{"compound": "isolated neutral In–W atom pair", "system": "lowest state found, referenced to the free atoms", "method": "scalar-relativistic ωB97M-V", "remark": "not checked against measurements; lacks spin-orbit coupling, which matters here", "E_int at R = 1.1 Å [eV]": 176.4, "E_int at R = 1.2 Å [eV]": 116.2, "E_int at R = 1.3 Å [eV]": 77.40, "E_int at R = 1.4 Å [eV]": 51.40, "E_int at R = 1.5 Å [eV]": 34.10, "E_int at R = 1.6 Å [eV]": 22.61}
{"compound": "single Cu adatom on the W(110) surface alloy with 25 at.% Sn in the outermost layer", "method": "r2SCAN+rVV10", "remark": "the added element's arrangement is assumed", "shortest interatomic distance to W at the equilibrium adsorption site (lowest in energy) [Å]": 2.54, "adatom height at the lowest-energy site, relative to the outermost atom of the clean surface [Å]": 1.21, "Bader charge q in the most favorable site [e]": -0.25, "size of the adatom's Hirshfeld spin moment at its lowest-energy binding site [μB]": 0.00}
{"compound": "AlN(10-10), with one NH2 on each top Al and one H on each top N, after replacing 4.3 NH2 per nm² by Cl", "system": "reaction NH2(surface) + 1/2 Cl2(g) → Cl(surface) + 1/2 N2(g) + H2(g), 0.93 nm² slab cell", "method": "HSE06//r2SCAN+rVV10", "remark": "not checked against measurements", "coverage-averaged reaction energy, 0 → this coverage [eV]": -0.85}
{"compound": "indium gallium zinc oxide (InGaZnO4)", "space_group": "P2/m", "system": "H_i-Li_Zn, cation-ordered structure, total magnetic moment 1 μB for q = +1 and 0 μB for q = 0", "method": "DD-r2SCAN", "remark": "such values missed their lab check", "vertical photoluminescence energy for electron capture at charge +1 [eV]": 1.97, "E_abs for hole photoemission to the valence band from q = +1 (vertical) [eV]": 2.11}